DFT results

crystal  case  method  effective coordination number of Nb  mean bond length of Nb [Å]  effective coordination number of Zr  mean bond length of Zr [Å]  effective coordination number of Ca  mean bond length of Ca [Å]
monoclinic P21/c ZrO2 co-doped with Ca (6.25%) and Nb (12.5%) on the cation sublattice  stress-free, Zr26Nb4Ca2O64 SQS supercell, one configuration  r²SCAN+rVV10  6.2  2.030  6.7  2.140  6.8  2.294